First-principles data

PBEsol gives intermetallic CoNi₄Ru₃ (Cmm2) a density of states within about 0.2 eV of the Fermi level of 1.295 states/eV per atom, a spin polarisation near the Fermi level of 0.28 % and a largest spin moment on one atom of 0.957 μB.
MN12-SX gives Hf₅AlC₂ (hafnium aluminum carbide) (P6̄m2) a density of states within about 0.2 eV of the Fermi level of 0.253 states/eV per atom.
HSE06 gives intermetallic Ni₄Sn (R3̄m) (at the lattice parameters of Cu₄Sn) (remark: doubtful: the cell isn't fully relaxed) a density of states within about 0.2 eV of the Fermi level of 0.439 states/eV per atom, a spin polarisation near the Fermi level of -38.50 % and a largest spin moment on one atom of 1.105 μB.
PBEsol predicts that intermetallic PdCu₄Sn (F4̄3m) has a density of states within about 0.2 eV of the Fermi level of 0.483 states/eV per atom.
LDA predicts that intermetallic CaLaAu₂Pb₂ (P3̄m1) has a density of states within about 0.2 eV of the Fermi level of 0.431 states/eV per atom.
r2SCAN gives intermetallic Lu₄ScTl₅ (P4/mmm) a density of states within about 0.2 eV of the Fermi level of 0.750 states/eV per atom.
LDA gives V2MoO6 (P-31m) (+3.6% biaxial strain in the (0001) plane) a density of states within about 0.2 eV of the Fermi level of 0.576 states/eV per atom, a spin polarisation near the Fermi level of 35.50 % and a largest spin moment on one atom of 1.321 μB.
LDA predicts that ZrAg₃S₄ (zirconium silver sulfide) (P4̄3m) has a density of states within about 0.2 eV of the Fermi level of 0.941 states/eV per atom.
LDA gives HgSnS (mercury tin sulfide) (Cmcm) a density of states within about 0.2 eV of the Fermi level of 0.095 states/eV per atom.
r2SCAN-L predicts that B2 CoGa (+1.2% axial strain in the [001] direction) (remark: doubtful: the average over energy may be far from the value at the Fermi level itself, and can even change the other way) has a density of states within about 0.2 eV of the Fermi level of 0.656 states/eV per atom.
revTPSS predicts that NbWCN (P3m1) has a density of states within about 0.2 eV of the Fermi level of 0.454 states/eV per atom.
rMS-RPBEl predicts that LuBiO₂ (lutetium bismuth oxide) (R3̄m) (uniaxial [0001] strain of +1.5%, laterally clamped) has a density of states within about 0.2 eV of the Fermi level of 0.126 states/eV per atom.